DFT results

SrAgSH (P4/nmm)
functional: BLYP
conduction-band effective mass: 0.27 m_0